At the transition-state theory on RPBE with r²SCAN+rVV10's prefactor level, a single Cu adatom on W(110) with Bi in a quarter of its top layer (remark: not checked against measurements; the adatom is metastable, as it's lower once it enters or rearranges the surface; probably depends on the cell's size; the added element's arrangement is assumed; the prefactor is assumed, and may be tenfold off) shows a per-path rate constant for adatom exchange with a surface atom at 25 °C of 0.24 s⁻¹, a per-path rate constant for adatom exchange with a surface atom at 100 °C of 120 s⁻¹, a per-path rate constant for adatom exchange with a surface atom at 250 °C of 140000 s⁻¹ and a per-path rate constant for adatom exchange with a surface atom at 400 °C of 7.2e+06 s⁻¹. According to transition-state theory on PBEsol, a single Mo adatom on Ru(0001) with Mg in a quarter of its top layer (remark: not checked against measurements; the added element's arrangement is assumed; the prefactor is assumed, and may be tenfold off) has a per-path rate constant for adatom exchange with a surface atom at 25 °C of 1.3e-33 s⁻¹, a per-path rate constant for adatom exchange with a surface atom at 100 °C of 1.9e-24 s⁻¹, a per-path rate constant for adatom exchange with a surface atom at 250 °C of 4.9e-14 s⁻¹ and a per-path rate constant for adatom exchange with a surface atom at 400 °C of 2.9e-08 s⁻¹. At the transition-state theory on r²SCAN+rVV10 with PBEsol's prefactor level, a single W adatom on Mo(110) with Co in a quarter of its top layer (remark: not checked against measurements; the added element's arrangement is assumed; the prefactor is assumed, and may be tenfold off) shows a per-path rate constant for adatom exchange with a surface atom at 25 °C of 3.5e-11 s⁻¹, a per-path rate constant for adatom exchange with a surface atom at 100 °C of 1.4e-06 s⁻¹, a per-path rate constant for adatom exchange with a surface atom at 250 °C of 0.24 s⁻¹ and a per-path rate constant for adatom exchange with a surface atom at 400 °C of 190 s⁻¹. According to transition-state theory on RPBE with r²SCAN+rVV10's prefactor, a single Mo adatom on Cu(100) with Si in a quarter of its top layer (remark: not checked against measurements; the adatom is metastable, as it's lower once it enters or rearranges the surface; functionals disagree on its spin; the added element's arrangement is assumed; the prefactor is assumed, and may be tenfold off; only a scale, as the barrier is under 3 kT) has a per-path rate constant for adatom exchange with a surface atom at 25 °C of 6.6e+11 s⁻¹, a per-path rate constant for adatom exchange with a surface atom at 100 °C of 9.4e+11 s⁻¹, a per-path rate constant for adatom exchange with a surface atom at 250 °C of 1.4e+12 s⁻¹ and a per-path rate constant for adatom exchange with a surface atom at 400 °C of 1.8e+12 s⁻¹. At the transition-state theory on r²SCAN+rVV10 with RPBE's prefactor level, a single Ru adatom on Co(0001) with Pd in a quarter of its top layer (remark: not checked against measurements; the added element's arrangement is assumed; the prefactor is assumed, and may be tenfold off) shows a per-path rate constant for adatom exchange with a surface atom at 25 °C of 7.4e-13 s⁻¹, a per-path rate constant for adatom exchange with a surface atom at 100 °C of 7.4e-08 s⁻¹, a per-path rate constant for adatom exchange with a surface atom at 250 °C of 0.037 s⁻¹ and a per-path rate constant for adatom exchange with a surface atom at 400 °C of 54 s⁻¹. According to transition-state theory on RPBE with PBEsol's prefactor, a single Mo adatom on Ta(110) with Ni in a quarter of its top layer (remark: not checked against measurements; the added element's arrangement is assumed; the prefactor is assumed, and may be tenfold off) has a per-path rate constant for adatom exchange with a surface atom at 25 °C of 1e+07 s⁻¹, a per-path rate constant for adatom exchange with a surface atom at 100 °C of 1.4e+08 s⁻¹, a per-path rate constant for adatom exchange with a surface atom at 250 °C of 2.7e+09 s⁻¹ and a per-path rate constant for adatom exchange with a surface atom at 400 °C of 1.4e+10 s⁻¹. At the transition-state theory on r²SCAN+rVV10 level, a single Au adatom on the Al(111) surface (remark: this method missed its lab check on barriers; the prefactor is assumed, and may be tenfold off) shows a per-path rate constant for adatom exchange with a surface atom at 25 °C of 43 s⁻¹, a per-path rate constant for adatom exchange with a surface atom at 100 °C of 5600 s⁻¹, a per-path rate constant for adatom exchange with a surface atom at 250 °C of 1.4e+06 s⁻¹ and a per-path rate constant for adatom exchange with a surface atom at 400 °C of 3.1e+07 s⁻¹.